Simulation summary

DD-r²SCAN predicts that Si on the Hf site paired with the Hf vacancy (Si_Hf–V_Hf) in tetragonal HfSiO4 in No. 141 (lowest-energy configuration for each charge state) (remark: not checked against measurements) has a defect relaxation volume for q = 0 of 4.4 Å3.
r²SCAN ΔSCF on r²SCAN+rVV10 geometries gives a surface Ta atom (bonded to H and 5 N; 0.7 Å below the adsorbate-free surface's top heavy atom; one of 2 alike) beside intact adsorbed SiH2(NHtBu)2 on clean, distorted cubic TaN(100) surface (adsorption density 0.65 nm⁻²) (remark: its lab check passed, but had no case like this; the thin slab distorts; the surface is metastable, as it has a lower form; the slab is probably too thin, so it may be 0.4 eV off; its calibration, in a metal, may not carry over) a Ta 4f7/2 core-level binding energy (CLBE, Fermi-level reference, aligned to one measured peak) of 23.71 eV.